r2SCAN+D3(BJ)-ATM predicts that AlNb in Fd-3m, no. 227 has a density of states N(E) averaged over approximately EF ± 0.2 eV of 0.676 states/eV per atom.